Calculations on CuNiF6 [R-3] with DFT-PBE yield a largest atomic moment of 0.79 μB, a magnetisation of 0.12 T, a size of the spin polarisation at Fermi level of 100 % and a lead of parallel spins over the best other order of 31 meV per magnetic atom. Calculations on RaBiO2I [I4_1/amd] with r2SCAN+rVV10 yield a volume of 26.2 Å³/atom. Calculations on La3Au4Si4 [Immm] with DFT-r2SCAN yield a bulk modulus of 105 GPa, a shear modulus of 56 GPa and a Young's modulus of 142 GPa. With DFT-r2SCAN, we obtain for Th2ZrPt3Sn3 [Imm2] a density of 11.20 g/cm³, an energy above competing phases of 32 meV/atom and a cohesive energy of 6.07 eV/atom. With G0W0 from r2SCAN (with r2SCAN's spin-orbit coupling added), we obtain for RbSrCl3 [Pnma] a calculated least direct gap by G0W0 with spin-orbit coupling of 8.61 eV and a calculated excess of the least direct gap over the band gap by G0W0 with spin-orbit coupling of 0.00 eV. With HSE06+D3, we obtain for 4H-stannic sulfide [P6_3mc] an energy of formation of -0.52 eV/atom. When SnS2 (hexagonal, P-3m1) is measured, the formation enthalpy is -153.6 kJ/mol (298.15 K). With r2SCAN+rVV10, we obtain for Bi2AuO2I3 [Cmme] a net moment of 0.00 μB/atom. Calculations on AcPt2Tl [P6_3/mmc] with DFT-r2SCAN yield an energy of formation of -0.77 eV/atom.